Simulation summary

hybrid DFT (HSE06) predicts that CsH$_5$Rb$_2$Zn [I4/mcm, tetragonal] has a calculated minimum direct band gap of 3.88 eV and a calculated E$_g$ (with SOC) of 3.87 eV. r2SCAN+U gives Ba$_3$Ce$_2$O$_6$ [C2/m, monoclinic] a calculated minimum direct band gap of 0.71 eV.